* baddeleyite-type hafnium(IV) oxide, Hf-site Sc (ScHf), q = +1, S = 1, approximate C1 symmetry: r²SCAN on HSE06 geometries (remark: a lower, rearranged state exists) sum of Hf atomic spin populations -0.07 electrons, sum of O atomic spin populations 2.08 electrons, sum of Sc atomic spin populations -0.02 electrons
* Pca2₁ HfO2:C (1.56% anion-site substitution, 1.56% of O sites vacant for charge compensation), unstrained Hf32CO62 supercell: DFT-r2SCAN (remark: not checked against measurements) VRH bulk modulus 222 GPa, Hill-averaged shear modulus 110 GPa